Simulation summary

compound & symmetry & system & method & remark & result \\
\hline
monoclinic ScCu$_{2}$InO$_{4}$ & C2/m & +3% (010) biaxial strain, out-of-plane dimension fixed & PBE0 & - & theoretical E$_{gap}$ 3.0 eV \\
tetragonal Gd$_{2}$Ru$_{2}$O$_{7}$ & I4$_{1}$/amd & - & PBE+U & - & formation enthalpy -2.6 eV atom⁻¹ \\
cubic Nb$_{4}$CN$_{3}$ & Pm-3m & - & PBEsol & - & mean atomic volume 11 Å3/atom \\
orthorhombic Ba$_{2}$TiSnO$_{6}$ & Pmm2 & ε$_{biax}$ = +2% in the (001) plane & rigid-ion Morse (force field) & doubtful & mean atomic volume 14 Å3/atom \\